Formula  Symmetry  Case  Theory  Remark  Result
Li₂O₆SSi  R3, no. 146  -  mBEEF  -  reciprocal of the direction-averaged inverse hole effective mass 3.474 m_e
AlLu₄Mg₃  P4/mmm, no. 123  on the lattice of Mg3Sc4Al  SevenNet-0 (machine-learned potential)  -  C44 31.96 GPa; Poisson's ratio (Voigt–Reuss–Hill average) 0.371; polycrystalline longitudinal elastic wave velocity v_l 3.737 km s⁻¹; polycrystalline transverse sound velocity 1.691 km s⁻¹; elastic-constant Debye temperature T_D 201.3 K
C₄H₁₂Br₂CuN₂₀  P4nc, no. 104  -  HSE06+D3(BJ)  -  E_f -0.04 eV/atom
C₃HfNb₃Si  R3m, no. 160  -  DFT (PBEsol)  -  density of states N(E) averaged over approximately E_F ± 0.2 eV 0.456 states/eV per atom
Co₃TiW  Cc, no. 9  -  PET-OMat-S (machine-learned potential)  -  incompressibility 217 GPa
AmS2  P21/m  -  MS1  not the ground state  magnetic moment per atom 0.00 μB/atom
Al₂C₂NbZr₃  P3m1, no. 156  -  DFT (PBEsol)  -  frequency of the lowest Γ-point optical mode (negative values denote imaginary frequencies) 73.03 cm⁻¹
Cu₆GaZn  P6̄m2, no. 187  -  DFT (PBEsol)  -  E_f -0.10 eV/atom